DFT results

BaGeF4 (P4/mmm)
functional: hybrid DFT (HSE06)
me*: 0.56 mₑ